First-principles data

Within HSE06 hybrid DFT, the (100) face of zirconium silicon selenide in P4/nmm, No. 129 (thickness t = 9.0 Å) is found to have a work function of 4.59 eV.

Within rev-vdW-DF2, the (100) face of ordered Hf0.5Zr0.5O2 in Cmmm, No. 65 (thickness t = 3.5 Å) is found to have a work function of 6.14 eV.

Within revPBE, ordered Hf0.5Zr0.5N in P-6m2, No. 187 is found to have a density of states within about 0.4 eV of the Fermi level of 0.248 states/eV per atom.

The (001) surface of monoclinic HfO2 in P21/c (5.2 Å film) was studied in DFT-LDA, where its ionization energy equals 7.48 eV.